First-principles data

## H-covered Si(001)-2×1, strained by −3.0% in its plane, reaction Ge (second layer) + Si (top layer) → Ge (top layer) + Si (second layer) (direct exchange between the top two layers; the two bonded atoms swap places directly, with no adatom or vacancy to help), 2.22 nm² cell
transition-state theory on rev-vdW-DF2//r²SCAN+rVV10 results
remark: not checked against measurements
log10 of the rate constant of crossing the barrier in s⁻¹ (400 °C): -8.0
log10 of the rate constant of crossing the barrier in s⁻¹ (600 °C): -2.9
log10 of the rate constant of crossing the barrier in s⁻¹ (800 °C): 0.3
log10 of the rate constant of crossing the barrier in s⁻¹ (1000 °C): 2.5

## amorphous SiO₂ with an areal OH density of 4.1 groups/nm², reaction O-H* + (O)2ZrCl2* → (O)3ZrCl* + HCl (later ligand exchange; following O-H* + ZrCl4 → O-ZrCl3* + HCl and then O-H* + O-ZrCl3* → (O)2ZrCl2* + HCl; the grafted Zr is bonded to two O and one OH of the surface), 1.45 nm² cell
transition-state theory on RPBE//r²SCAN+rVV10 results
remark: r2SCAN+rVV10 missed its lab check on barriers; one patch of a glass that a learned potential made; the products lie above the transition state
log10 of the rate constant of crossing the barrier in s⁻¹ (100 °C): 2.9
log10 of the rate constant of crossing the barrier in s⁻¹ (200 °C): 5.1
log10 of the rate constant of crossing the barrier in s⁻¹ (300 °C): 6.6
log10 of the rate constant of crossing the barrier in s⁻¹ (400 °C): 7.6

## β-Si₃N₄(0001) surface with 6.0 NH₂/nm² and 6.0 NH/nm², reaction N-H* + Si(nPr)Cl3 → N-Si(nPr)Cl2* + HCl (first ligand exchange), 1.50 nm² cell
transition-state theory on ωB97M-V//r²SCAN+rVV10 results
remark: r2SCAN+rVV10 missed its lab check on barriers
log10 of the rate constant of crossing the barrier in s⁻¹ (from the adsorbed state, 300 °C): 7.0
log10 of the rate constant of crossing the barrier in s⁻¹ (from the adsorbed state, 400 °C): 7.7

## Si(100) 2×1 with both atoms of every dimer bearing one Cl, etch step (*Ge)(*Si)SiCl2 + Cl(g) → (*Si)SiCl3 + *Ge• (Cl• breaking the Si-Ge back bond, from the Si side; once the site has reacted with 1 Cl2; Ge in place of one of the site's Si neighbours), 1.18 nm² cell
transition-state theory on HSE06-D3(BJ)//r²SCAN+rVV10 with a ωB97M-V cluster correction results
remark: r2SCAN+rVV10 missed its lab check on barriers; includes the strain of a crowded layer; semilocal DFT tends to lower or remove radicals' barriers
log10 of the rate constant of crossing the barrier in s⁻¹ (from the adsorbed state, 25 °C): 11.2
log10 of the rate constant of crossing the barrier in s⁻¹ (from the adsorbed state, 250 °C): 11.6

## clean GaN(101̄0), reaction MoO2Cl2 → MoO2Cl* + Cl* (dissociative adsorption), 0.99 nm² cell
transition-state theory on RPBE//r²SCAN+rVV10 results
remark: r2SCAN+rVV10 missed its lab check on barriers; a higher saddle may lie on the way; the saddle covers only a later part of the step; the saddle may be that of another motion
log10 of the rate constant of crossing the barrier in s⁻¹ (from the start of the path, 100 °C): 4.9
log10 of the rate constant of crossing the barrier in s⁻¹ (from the start of the path, 200 °C): 6.5
log10 of the rate constant of crossing the barrier in s⁻¹ (from the start of the path, 300 °C): 7.5
log10 of the rate constant of crossing the barrier in s⁻¹ (from the start of the path, 400 °C): 8.2

## clean Si(001)-2×1, strained by −3.0% in its plane, reaction Al (second layer) + Si (top layer) → Al (top layer) + Si (second layer) (direct exchange between the top two layers; the two bonded atoms swap places directly, with no adatom or vacancy to help), 2.22 nm² cell
transition-state theory on r²SCAN+rVV10 results
remark: not checked against measurements; its electronic state is in doubt; the reference surface relaxed to a lower form
log10 of the rate constant of crossing the barrier in s⁻¹ (400 °C): 5.2
log10 of the rate constant of crossing the barrier in s⁻¹ (600 °C): 7.1
log10 of the rate constant of crossing the barrier in s⁻¹ (800 °C): 8.3
log10 of the rate constant of crossing the barrier in s⁻¹ (1000 °C): 9.2

## amorphous Al₂O₃ with no terminating surface groups, reaction HfCl4 → HfCl3* + Cl* (dissociative adsorption), 1.11 nm² cell
transition-state theory on rev-vdW-DF2//r²SCAN+rVV10 results
remark: r2SCAN+rVV10 missed its lab check on barriers; one patch of a glass that a learned potential made
log10 of the rate constant of crossing the barrier in s⁻¹ (from the adsorbed state, 100 °C): 10.4
log10 of the rate constant of crossing the barrier in s⁻¹ (from the adsorbed state, 200 °C): 10.8
log10 of the rate constant of crossing the barrier in s⁻¹ (from the adsorbed state, 300 °C): 11.0
log10 of the rate constant of crossing the barrier in s⁻¹ (from the adsorbed state, 400 °C): 11.2

## H-terminated Si(001)-(2×1) apart from the reaction site, with one C atom in the nearest equivalent top-layer site not bonded to the reaction site, reaction SiH2Cl2(g) → SiH2Cl* + Cl* (dissociative adsorption) at the two atoms of one dimer (bare Si and bare Si), 2.36 nm² cell
transition-state theory on r²SCAN+rVV10 results
remark: this method missed its lab check on barriers
log10 of the rate constant of crossing the barrier in s⁻¹ (from the adsorbed state, 800 °C): 11.2
log10 of the rate constant of crossing the barrier in s⁻¹ (from the adsorbed state, 1000 °C): 11.2

## α-AlF3(01-12) at its sixfold site, ligand transfer F* + Hacac → acac* + HF, which hands acac to a top Al atom (originally bonded to 6 F), 1.92 nm² cell
transition-state theory on r²SCAN+rVV10 results
remark: this method missed its lab check on barriers; a lower path may exist; the barrier may be largely the molecule's release from another site
log10 of the rate constant of crossing the barrier in s⁻¹ (from the adsorbed state, 150 °C): -12.1
log10 of the rate constant of crossing the barrier in s⁻¹ (from the adsorbed state, 250 °C): -7.3
log10 of the rate constant of crossing the barrier in s⁻¹ (from the adsorbed state, 350 °C): -4.1

## Mo(110) surface, no adsorbates or surface termination groups, reaction WCl4* → WCl3* + Cl* (further dissociation; following WCl5 → WCl4* + Cl*; the grafted W is bonded to four Mo of the surface), 1.12 nm² cell
transition-state theory on rev-vdW-DF2//r²SCAN+rVV10 results
remark: not checked against measurements
log10 of the rate constant of crossing the barrier in s⁻¹ (100 °C): 10.1
log10 of the rate constant of crossing the barrier in s⁻¹ (200 °C): 10.5
log10 of the rate constant of crossing the barrier in s⁻¹ (300 °C): 10.8
log10 of the rate constant of crossing the barrier in s⁻¹ (400 °C): 11.0

## (010)-oriented β-Ga₂O₃ with a hydroxylated surface, 5.8 terminal and 5.8 bridge-bonded OH per nm², reaction O-GaMe2* + H2O → O-GaMe(OH)* + CH4 (co-reactant's ligand exchange; following O-H* + GaMe3 → O-GaMe2* + CH4; the grafted Ga is bonded to one O and one OH of the surface), 1.37 nm² cell
transition-state theory on r²SCAN+rVV10 results
remark: this method missed its lab check on barriers
log10 of the rate constant of crossing the barrier in s⁻¹ (from the adsorbed state, 400 °C): 7.0

## hydroxylated monoclinic HfO₂(1̄11) with 2.3 terminal and 2.3 bridging OH/nm², reaction O-H* + AlMe3 → O-AlMe2* + CH4 (first ligand exchange), 1.31 nm² cell
transition-state theory on ωB97M-V//r²SCAN+rVV10 results
remark: r2SCAN+rVV10 missed its lab check on barriers
log10 of the rate constant of crossing the barrier in s⁻¹ (from the adsorbed state, 100 °C): 4.9
log10 of the rate constant of crossing the barrier in s⁻¹ (from the adsorbed state, 200 °C): 6.7
log10 of the rate constant of crossing the barrier in s⁻¹ (from the adsorbed state, 300 °C): 7.9
log10 of the rate constant of crossing the barrier in s⁻¹ (from the adsorbed state, 400 °C): 8.7

## Rh(111) surface, no adsorbates or surface termination groups, reaction TiCl4 → TiCl3* + Cl* (dissociative adsorption), 0.99 nm² cell
transition-state theory on r²SCAN+rVV10 results
remark: this method missed its lab check on barriers; r2SCAN+rVV10's magnetism here may be an artefact
log10 of the rate constant of crossing the barrier in s⁻¹ (from the adsorbed state, 100 °C): 9.9
log10 of the rate constant of crossing the barrier in s⁻¹ (from the adsorbed state, 200 °C): 10.4
log10 of the rate constant of crossing the barrier in s⁻¹ (from the adsorbed state, 300 °C): 10.8
log10 of the rate constant of crossing the barrier in s⁻¹ (from the adsorbed state, 400 °C): 11.1

## Al(111) surface, no adsorbates or surface termination groups, reaction Ru(dmbd)(CO)3 → Ru(dmbd)(CO)2* + CO* (dissociative adsorption; dmbd = 2,3-dimethylbutadiene), 1.10 nm² cell
transition-state theory on rev-vdW-DF2//r²SCAN+rVV10 results
remark: r2SCAN+rVV10 missed its lab check on barriers; a higher saddle may lie on the way
log10 of the rate constant of crossing the barrier in s⁻¹ (from the adsorbed state, 100 °C): 6.6
log10 of the rate constant of crossing the barrier in s⁻¹ (from the adsorbed state, 200 °C): 8.0
log10 of the rate constant of crossing the barrier in s⁻¹ (from the adsorbed state, 300 °C): 8.9
log10 of the rate constant of crossing the barrier in s⁻¹ (from the adsorbed state, 400 °C): 9.5

## clean Si(001)-2×1 with +3.0% in-plane biaxial strain, reaction Sb (second layer) + Si (top layer) → Sb (top layer) + Si (second layer) (direct exchange between the top two layers; the two bonded atoms swap places directly, with no adatom or vacancy to help), 2.51 nm² cell
transition-state theory on RPBE//r²SCAN+rVV10 results
remark: not checked against measurements; a bare dimer is flat rather than buckled in some state; its electronic state is in doubt; on this stretched face a flat dimer may be lower
log10 of the rate constant of crossing the barrier in s⁻¹ (400 °C): 7.0
log10 of the rate constant of crossing the barrier in s⁻¹ (600 °C): 8.4
log10 of the rate constant of crossing the barrier in s⁻¹ (800 °C): 9.3
log10 of the rate constant of crossing the barrier in s⁻¹ (1000 °C): 9.9

## H-precovered GaN(0001), reaction H* + H* → H2(g) (recombinative desorption) at two neighbouring top atoms (B-H and Ga-H), H on three top atoms in four, 1.05 nm² cell
transition-state theory on r²SCAN+rVV10 results
remark: this method missed its lab check on barriers
log10 of the rate constant of crossing the barrier in s⁻¹ (700 °C): 3.0
log10 of the rate constant of crossing the barrier in s⁻¹ (900 °C): 4.8
log10 of the rate constant of crossing the barrier in s⁻¹ (1100 °C): 6.1

## 2×1 reconstruction of the clean Si(001) surface, reaction Si2H6(g) → Si2H5* + H* (dissociative adsorption; Si2H5 goes to the Ga atom and H to the Si atom) at the two atoms of one dimer (bare Si and bare Ga), 2.36 nm² cell
transition-state theory on rev-vdW-DF2//r²SCAN+rVV10 results
remark: r2SCAN+rVV10 missed its lab check on barriers; one fragment hasn't reached its own site
log10 of the rate constant of crossing the barrier in s⁻¹ (from the adsorbed state, 800 °C): 10.1
log10 of the rate constant of crossing the barrier in s⁻¹ (from the adsorbed state, 1000 °C): 10.4

## clean InN(101̄0) surface, reaction Zn (adatom) + In (top layer) → Zn (top layer) + In (adatom) (an adatom's exchange into the top layer), 1.61 nm² cell
transition-state theory on HSE06-D3(BJ)//r²SCAN+rVV10 results
remark: not checked against measurements
log10 of the rate constant of crossing the barrier in s⁻¹ (400 °C): 5.6
log10 of the rate constant of crossing the barrier in s⁻¹ (550 °C): 6.9
log10 of the rate constant of crossing the barrier in s⁻¹ (700 °C): 7.8

## otherwise clean Ge(001) 2×1 surface with one substitutional Sn atom dimerised with the first atom, reaction H* + H* → H2(g) (recombinative desorption) at neighbouring atoms of two dimers in one row (Ge-H and Ge-H), 2.56 nm² cell
transition-state theory on r²SCAN+rVV10 results
remark: this method missed its lab check on barriers
log10 of the rate constant of crossing the barrier in s⁻¹ (300 °C): 0.3
log10 of the rate constant of crossing the barrier in s⁻¹ (400 °C): 2.2
log10 of the rate constant of crossing the barrier in s⁻¹ (500 °C): 3.6

## Al-adatom-stabilized clean AlN(0001)-(2×2) surface, reaction N2H4(g) → N2H3* + H* (dissociative adsorption; N2H3 goes to the Al rest atom and H to the Al adatom) at an adatom and the nearest rest atom (bare Al and bare Al), 1.00 nm² cell
transition-state theory on HSE06-D3(BJ)//r²SCAN+rVV10 results
remark: r2SCAN+rVV10 missed its lab check on barriers
log10 of the rate constant of crossing the barrier in s⁻¹ (from the adsorbed state, 1100 °C): 10.9
log10 of the rate constant of crossing the barrier in s⁻¹ (from the adsorbed state, 1350 °C): 11.4
log10 of the rate constant of crossing the barrier in s⁻¹ (from the adsorbed state, 1600 °C): 11.7

## H-covered Si(001)-2×1, with one P atom just under the site, reaction H* + H* → H2(g) (recombinative desorption) at the two atoms of one dimer (Si-H and Si-H), 2.36 nm² cell
transition-state theory on RPBE//r²SCAN+rVV10 results
remark: r2SCAN+rVV10 missed its lab check on barriers
log10 of the rate constant of crossing the barrier in s⁻¹ (400 °C): -0.6
log10 of the rate constant of crossing the barrier in s⁻¹ (600 °C): 2.8
log10 of the rate constant of crossing the barrier in s⁻¹ (800 °C): 4.9
log10 of the rate constant of crossing the barrier in s⁻¹ (1000 °C): 6.4